Formula; System; Method; Remark; Transition level above valence band of Al0.25Ga0.75N (+1/0) [eV]; Transition level above valence band of Al0.25Ga0.75N (0/-1) [eV]
an N dangling bond (backed by two Ga and one Al) near the interface of Si3N4 on the polar faces of Al0.25Ga0.75N; 1.0 Å into the Al0.25Ga0.75N from interface 2, the N face, (000-1), of Al0.25Ga0.75N against Si3N4; TASK; "one site in one model; a metastable level in HSE06; the defect moves or rebonds away from this site; a nearby site is lower; a lower state of another sort isn't counted; the same calculation in HSE06 failed its lab check on Si and SiC"; 1.32; 0.76